Simulation summary

TPSS predicts that BaPbRu2O6 [Imm2] has a N(E) within ~0.2 eV of EF of 0.302 states/eV per atom, a spin polarization near the Fermi level of -66.83 % and a max. atomic spin moment ms of 1.352 μB.
DFT (r2SCAN) predicts that Ti2PtNiSi4 [Pm] has a N(E) within ~0.2 eV of EF of 0.317 states/eV per atom.
r2SCAN+rVV10 predicts that Ge₂S₂SeTe [P3m1, No. 156] (remark: doubtful: it includes the strain energy of another functional's geometry) has a ΔHf of -0.14 eV/atom.
EAM (force field) predicts that MoAl₃ [I4/mmm, No. 139] (remark: doubtful: it relaxed to a cell whose proportions differ from the given one's by over 8%) has a G_VRH of 20.03 GPa, a Hill Young's modulus EH of 53.51 GPa, a c11 of 75.55 GPa, a c12 of 47.50 GPa, a c13 of 44.49 GPa and a c33 of 66.25 GPa.
DFT (PBEsol) predicts that SbB₃O₆ [C2, No. 5] has a mass density of 3.730 g/cm^3, a mean nearest-neighbour distance of 1.437 angstrom, a c lattice constant of 6.426 angstrom, a β angle of the conventional unit cell of 105.2 deg and an average distance from the Sb site to its 6 nearest neighbors of 2.322 angstrom.
DFT (r2SCAN) predicts that ordered GeS₀.₇₅Se₁.₂₅ [C2, No. 5] (+2% biaxial strain in the (001) plane) has an orientationally averaged effective hole mass (harmonic average) of 1.714 m0.
DFT (PBEsol) predicts that Ba₂Fe₄P₃Br₃ [Amm2, No. 38] (-1.5% uniaxial strain along [100]) has a largest P–ligand distance in the first coordination shell of 2.338 angstrom and an average Poisson strain of 0.557 %.
PBE+D3(BJ) gives WNb3S7Se [P3m1] (at 3 GPa) a volume per atom of 17.8 Å³ per atom.
SevenNet-0 (machine-learned potential) predicts that ZrSn2TiO8 [I-4] has a ΔHf of -2.35 eV/atom.
DFT (r2SCAN) predicts that ordered NiSi₀.₂₅Ge₀.₇₅ [Pmn2₁, No. 31] (-3% uniaxial strain along [001]) has a N(E) within ~0.4 eV of EF of 0.270 states/eV per atom and a σ_uniaxial (tensile > 0) of -4.131 GPa.
PBEsol+D3(BJ) gives MgCdPI [P3m1, No. 156] (-0.5% biaxial strain in the (0001) plane) a volume per atom of 28.2 Å³ per atom.
DFT (PBEsol) gives InNaO [P4/mmm, No. 123] (+2% biaxial strain in the (001) plane) an εzz (z normal to the (001) plane) of -0.358 %.